{"formula": "monoclinic hafnium oxide", "sg": "P2_1/c", "case": "defect pair of substitutional tungsten on the hafnium site and a hafnium-site vacancy, net spin 1 μB at charge +1 and 0 μB at charge 0, in a metastable form at charge 0", "xc": "DFT-HSE06", "remark": "one charge is never the lowest (negative U); such values missed their lab check", "full width at half maximum of the emission band at 0 K for electron capture at charge +1 [eV]": 0.58}
{"formula": "InGaZnO4 (IGZO)", "sg": "P2/m", "case": "defect pair of substitutional lithium on the zinc site and substitutional lithium on the zinc site, with its cations ordered, net spin 1 μB at charge -1 and 0 μB at charge -2", "xc": "DD-r2SCAN", "remark": "the pair isn't bound at some charges; from an extrapolated curve; such values missed their lab check", "E(q = -1, Req of q = -2) − E(q = -1, Req of q = -1) [eV]": 1.61, "Huang-Rhys parameter for charge state -1, from the relaxed geometry of charge state -2": 59}
{"formula": "bixbyite In2O3", "sg": "Ia-3", "case": "Zn on In's site next to Zn on In's site, charge -1, spin 1/2, on the In site with 6 O at a mean 2.18 Å and the In site with 6 O at a mean 2.19 Å, about C1 symmetry, nucleus: O with 1 Zn at 2.07 Å and 2 In at 2.25 Å, with the most spin", "xc": "DFT-HSE06", "remark": "this charge is never the stable one", "isotropic part of the ¹⁷O hyperfine tensor [MHz]": -37.8, "anisotropic ¹⁷O hyperfine coupling constant b (A∥ = a + 2b) [MHz]": -112, "eQV_zz/h at the ¹⁷O nucleus [MHz]": -13.0, "asymmetry parameter of the electric-field-gradient (EFG) tensor": 0.07, "net spin within the atom's Voronoi cell [electrons]": 0.745, "local s-channel spin population (PAW-sphere projection) [electrons]": 0.010}
{"formula": "TaN (tantalum nitride)", "sg": "Fm-3m", "case": "free-standing [110] nanowire (d = 0.78 nm), 14 atoms per repeat, as Ta7N7", "xc": "RPBE on rescaled r2SCAN geometries", "remark": "this method missed its lab check on elements' work functions", "Φ [eV]": 3.95}
{"formula": "Ir(C2H4)(acac)(a) → Ir(C2H4)(a) + acac(a) on iridium(100)", "case": "acac: acetylacetonate", "xc": "optB88-vdW//rev-vdW-DF2", "remark": "this method puts whole depositions too far uphill", "surface reaction energy ΔE, each adsorbate in its own cell [eV]": -0.18}
{"formula": "homogeneous gas reaction SiH2I2 + NH2 → SiHI2 + NH3 (abstraction route)", "xc": "PW6B95-D3(BJ)//ωB97X-D3(BJ)", "remark": "the same calculation in ωB97M-V missed its lab check on activation energies", "activation enthalpy at 298 K relative to the separated reactants on the doublet surface [kJ mol⁻¹]": -0.5}
{"formula": "α-cristobalite SiO2(101) with 4.9 Q3 silanols (single Si-OH) per nm²", "case": "reaction O-WCl4* + N2H4 → O-WCl3(NHNH2)* + HCl (co-reactant's ligand exchange; following O-H* + WCl5 → O-WCl4* + HCl; the grafted W is bonded to one O and one OH of the surface), 1.63 nm² cell", "xc": "HSE06-D3(BJ)//r2SCAN+rVV10 with a ωB97M-V cluster correction", "remark": "not checked against measurements", "ΔE_ads before reaction (negative if bound) [eV]": -1.77}
{"formula": "indium zinc oxide (amorphous, 5 In per 1 Zn)", "case": "In atom (bonded to 5 O at 2.08 to 2.42 Å), defect-free, quenched sample 3", "xc": "r2SCAN with semicore states", "remark": "such values missed their lab check, which had only other elements; a learned potential made the glass", "¹¹⁵In nuclear quadrupole coupling constant (C_Q) [MHz]": -156}
{"formula": "short-circuited metal-insulator-metal stack (metal: Al(111), insulator: wurtzite Al0.86Sc0.14N(0001))", "case": "8 cation planes thick, ordered alloy with zigzag chains of the rarer cation, fcc Al strained to fit the film, abrupt single-domain model", "xc": "r2SCAN+rVV10", "remark": "this method missed its lab check; an electrode reconstructed; includes any change in the interface's bonding", "Φn(P away from electrode) − Φn(P toward electrode) [eV]": -0.25, "effective screening length λ_eff [angstrom]": -0.009}
{"formula": "bare (111)-oriented rhodium surface", "case": "ordered monolayer of the carboxylic acid C12H22O2 (R-COOH → RCOO* + ½ H2, R = undec-10-enyl), 4.02 molecules per nm², 1 per cell", "xc": "r2SCAN+rVV10 on rev-vdW-DF2 geometries", "remark": "this kind of calculation missed its lab check; such changes were mostly too negative", "work function shift ΔΦ on coating [eV]": -1.09}
{"formula": "amorphous multicomponent oxide with In, Ga and Zn cations in a mole ratio of 1:1:2", "case": "Zn atom (bonded to 4 O; 3.95 Å from the defect) at an O vacancy holding one H (charge +1; as H on metal; the missing O was bonded to 1 In, 1 Ga and 2 Zn; nearest metals Ga at 1.8 Å, Zn at 2.2 Å, In at 2.5 Å, Zn at 2.9 Å and Ga at 3.2 Å)", "xc": "DFT-r2SCAN", "remark": "such values missed their lab check; a learned potential made the glass", "⁶⁷Zn quadrupolar coupling constant C_Q [MHz]": 27.2, "EFG tensor asymmetry": 0.34}
{"formula": "polar Pca2_1 ZrO2(111) slab between the (0001) faces of two ruthenium electrodes shorted together", "case": "6 cation planes thick, hcp Ru strained to fit the film, abrupt single-domain model, polarization counted from cubic fluorite, with 1/2 O added for each outermost cation at its top interface, polarized toward the top interface", "xc": "r2SCAN+rVV10", "remark": "not checked against measurements", "out-of-plane polarization at the film center normalized to the bulk value [%]": 124}